DFT results

barium copper sulfide BaCuS<sub>4</sub> (P4/m); r2SCAN+rVV10; magnetic moment 0.00 Bohr magnetons per atom
Th2PbSb (R-3m); r2SCAN+rVV10; magnetic moment 0.00 Bohr magnetons per atom
rubidium niobium sulfide RbNbS<sub>3</sub> (Cmc2<sub>1</sub>); r2SCAN; magnetic moment 0.00 Bohr magnetons per atom
yttrium copper sulfide YCuS<sub>2</sub> (P3m1); r2SCAN+rVV10; magnetic moment 0.00 Bohr magnetons per atom
Pa<sub>2</sub>O<sub>3</sub>N (P-4m2); PBE; magnetic moment 0.16 Bohr magnetons per atom
potassium copper antimonide K<sub>3</sub>Cu<sub>3</sub>Sb<sub>2</sub> (R-3m); r2SCAN+rVV10; magnetic moment 0.00 Bohr magnetons per atom
lithium chromium tin selenide LiCrSn<sub>2</sub>Se<sub>6</sub> (C2/m); r2SCAN+rVV10; magnetic moment 0.00 Bohr magnetons per atom
Ga<sub>2</sub>GeI<sub>2</sub> (I-4m2); r2SCAN+rVV10; magnetic moment 0.00 Bohr magnetons per atom
lutetium indium selenide LuInSe<sub>2</sub> (R-3m); r2SCAN+rVV10; magnetic moment 0.00 Bohr magnetons per atom
Tm-Rh-Hg compound Tm<sub>4</sub>RhHg<sub>3</sub> (Im-3m); r2SCAN (remark: 4f moments left out); magnetic moment 0.00 Bohr magnetons per atom
ordered Cs<sub>0.5</sub>K<sub>0.5</sub>TaS<sub>3</sub> (R3m); r2SCAN; magnetic moment 0.00 Bohr magnetons per atom
neodymium scandium nickel arsenide NdScNiAs<sub>2</sub> (P6<sub>3</sub>mc); r2SCAN (remark: 4f moments left out); magnetic moment 0.00 Bohr magnetons per atom
alpha-MgPd<sub>3</sub> (I4/mmm); r2SCAN; magnetic moment 0.00 Bohr magnetons per atom
ScMg4Rh6P6 (Im-3m); r2SCAN; magnetic moment 0.00 Bohr magnetons per atom
Ca<sub>2</sub>SBr<sub>2</sub> (P-3m1); r2SCAN+rVV10; magnetic moment 0.00 Bohr magnetons per atom
CrB-type niobium monoboride (Cmcm); r2SCAN+rVV10; magnetic moment 0.00 Bohr magnetons per atom
hafnium tungsten boride HfWB<sub>4</sub> (Immm); PBEsol; magnetic moment 0.00 Bohr magnetons per atom
LaCu<sub>4</sub>PO (Cmcm); r2SCAN+rVV10; magnetic moment 0.00 Bohr magnetons per atom
cesium tin oxide Cs<sub>2</sub>Sn<sub>2</sub>O<sub>3</sub> (Pmmn); LDA; magnetic moment 0.00 Bohr magnetons per atom
beta-zinc molybdate; r2SCAN+D4; magnetic moment 0.00 Bohr magnetons per atom
lithium aluminum silicide LiAlSi (F-43m); HSE06; magnetic moment 0.00 Bohr magnetons per atom
zinc beryllium telluride ZnBeTe<sub>2</sub> (R3m); r2SCAN+rVV10; magnetic moment 0.00 Bohr magnetons per atom
sodium lithium barium arsenide NaLi<sub>3</sub>Ba<sub>2</sub>As<sub>3</sub> (P-62m); r2SCAN+rVV10; magnetic moment 0.00 Bohr magnetons per atom
cesium dimolybdate (Cmce); r2SCAN; magnetic moment 0.00 Bohr magnetons per atom